Co2Fe7 (P-3m1), (01-11) surface by DFT (r2SCAN) => work function 3.89 eV
ordered Ga0.5Al0.5As (R3m) by HSE06+D3 => total magnetic moment per atom 0.00 μ_B/atom
CuTi5Sb3 (P63/mcm) by DFT (PBEsol) => theoretical density 7.23 g/cm3, energy above the convex hull of competing phases -45 meV/atom, electronic DOS g(EF) 0.58 per eV per atom
ZrZnAsN (Pmmn) by DFT (r2SCAN) => volume 17.7 Å³/atom
Hf12K5N18 (P2/m), (101) surface by DFT (r2SCAN) => surface energy per unit area 1.16 J/m²
In3Au7Pd8 (Amm2), (001) surface by r2SCAN+rVV10 => surface energy per unit area 1.55 J/m²
omega-Al7Cu2Fe, (113) surface, treated as non-magnetic by DFT (r2SCAN) => work function 4.20 eV
GaRh2RuMnSi (P3m1) by DFT (r2SCAN) => total magnetic moment per atom 0.00 μ_B/atom
Nd3LiSiS7 (P63) by DFT (r2SCAN) => theoretical density 4.45 g/cm3, energy above the convex hull of competing phases -36 meV/atom
ordered W0.25Mo0.75Te2 (P63/mmc) by r2SCAN+rVV10 => enthalpy of formation -0.25 eV per atom
W3Se2S4 (Cm) by hybrid DFT (HSE06) => computed minimum direct band gap 1.95 eV
X2-Lu2SiO5 (C2/c) by DFT (r2SCAN) => enthalpy of formation -3.61 eV per atom
Zr36Cd15In3N19 (P3m1) by DFT (r2SCAN) => enthalpy of formation -1.10 eV per atom
Nb4MnAlSi2 (I4/mcm) by DFT (r2SCAN) => shear modulus μ 81 GPa, elastic modulus 211 GPa
LiFe2Pd2 (I4/mmm) by DFT (r2SCAN) => volume 13.1 Å³/atom
ScZn2CuO4 (P-3m1) by DFT (r2SCAN) => volume 12.2 Å³/atom